DFT results

BiFeTe<sub>3</sub> in Pm-3m
functional: GGA-PBE
remark: doubtful
net magnetization: 0.5 Bohr magnetons per atom

PrBiTe<sub>2</sub>Cl<sub>2</sub> in P4mm, +1% axial strain in the [110] direction
functional: PBE+D3(BJ)
net magnetization: 0.3 Bohr magnetons per atom

Mn<sub>2</sub>CoNi in Pmmm, (100)-plane biaxial strain: +2.25%, cell clamped out of plane
functional: WC
net magnetization: 0.3 Bohr magnetons per atom

Co<sub>3</sub>Cu<sub>4</sub> in R-3m, (0001)-plane biaxial strain: +3%
functional: LDA
net magnetization: 0.6 Bohr magnetons per atom